Computed values

1. c-Si, substitutional silver, charge -1, spin 1, about C3v symmetry, nucleus: Si with 3 Si at 2.32 Å and 1 Ag at 2.41 Å, 2.41 Å from the atom with the most spin: DD-PBE0 on HSE06 geometries (remark: the ground state is unsure; rough, as it's sensitive to the k-mesh; the isotropic part lacks core polarization) ²⁹Si Fermi contact term 12.0 MHz, anisotropic HF interaction constant b for ²⁹Si (defined by A∥ = a + 2b) 0.36 MHz